[TASK] Si vacancy near the interface of nitrided SiO2 on 4H-SiC(11-20), 2.2 Å from interface 1, 4H-SiC side (remark: one site in one model; a metastable level in HSE06; the defect moves or rebonds away from this site; includes a wider rearrangement of the stack; a broken-symmetry spin state; the same calculation in HSE06 missed its lab check): 0/-1 CTL referenced to the 4H-SiC VBM = 1.65 eV